* reaction Ru(C2H5)Cp(CO)2* + O* → Ru(C2H5)Cp(CO)* + CO2* on Ru(10-15): rev-vdW-DF2 (remark: a lower path, on which other bonds change too, may exist; a much lower path may exist) Ru–C distance in the transition state, breaking bond 2.88 Å, length of the forming C-O bond in the transition state 1.81 Å, ν‡ (magnitude of the imaginary frequency, fixed slab) 410 cm⁻¹, net Bader charge on the adsorbate in the activated complex -1.40 e, zero-point energy correction to the forward activation energy 0.02 eV